Within r²SCAN+rVV10, barium silver chloride (BaAg6Cl12) (space group R-3, rhombohedral) is found to have a DOS at EF of 0.65 per eV per atom.

Within r2SCAN, zirconium tantalum nitride (Zr3TaN2) (space group Cmcm, orthorhombic) is found to have a N(EF) with SOC of 0.37 per eV per atom and a cohesive energy including spin-orbit coupling of 6.90 eV atom⁻¹.

Within r2SCAN, indium antimonate (space group Cmmm, orthorhombic) is found to have a compression modulus of 186 GPa.

Within r²SCAN+U+rVV10 shifted to the HSE06 gap, rubidium thallium vanadium chloride (RbTl2VCl5) (space group Immm, orthorhombic) is found to have a refractive index n (λ → ∞) of 1.88, a high-frequency relative permittivity of 3.53, an index of refraction n for 589 nm light of 1.93, a Δn (long-wavelength limit) of 0.071, a birefringence value (Δn) at λ = 589 nm of 0.083 and an Abbe number Vd of 25.

copper vanadium sulfide (CuVS2) (space group R3m, rhombohedral) was studied in r2SCAN, where its in-plane electron effective mass m*ab equals 2.7 m_e and its c-axis electron effective mass equals 2.6 m_e.

intermetallic Sr2MgPd2 (space group C2/m, monoclinic) was studied in r2SCAN, where its hyperbolic bandwidth equals 0.00 eV and its mean imaginary part of the interband dielectric function from 800 to 2500 nm equals 33.

layered double perovskite Cs4Bi2MnCl12 was studied in r²SCAN+U+rVV10, where its linear pressure coefficient of Eg equals -74.0 meV/GPa, its computed slope of Eg versus the natural logarithm of volume equals 1.50 eV, its normalized volume derivative of the magnetic moment, (V/M)(dM/dV) equals 0.00 and its modulus of hydrostatic compression equals 20.3 GPa.

VRu2Rh (space group P4/mmm) was studied in r2SCAN, where its Ru NQCC (absolute value) equals 12.0 MHz, its max. NQR freq. (Ru) equals 3.30 MHz, its electric field gradient Vzz at Rh equals -2.64 ×10²¹ V/m² and its quadrupole asymmetry parameter for rhodium equals 0.00.

scandium niobium selenide (ScNb3Se6) (space group P63/mcm, hexagonal) was studied in r²SCAN shifted to the HSE06 gap, where its computed excess of the optical onset over the energy gap equals 0.71 eV, its photon energy at which the direct absorption coefficient reaches 10 μm⁻¹ equals 1.73 eV, its optical absorption coefficient for vertical transitions at a wavelength of 589 nm equals 37 per μm and its η_max of an ideal 0.5 μm thick solar cell (direct transitions only) equals 7.3 %.

Y4InCBi (space group Cmcm, orthorhombic) was studied in r2SCAN, where its formation energy per atom equals -0.76 eV atom⁻¹.

terbium copper antimonide (Tb3Cu3Sb4) (space group I-43d, cubic) was studied in r2SCAN, where its K/G equals 1.49, its longitudinal sound velocity equals 4.25 km/s, its shear wave velocity equals 2.53 km/s, its mean sound velocity vm equals 2.80 km/s, its Debye temp. equals 298 K and its minimum phonon thermal conductivity equals 0.66 W/(m K).

potassium iodide (KI2) (space group I4/mmm, tetragonal) was studied in r²SCAN+rVV10, where its average electron effective mass equals 0.69 m_e.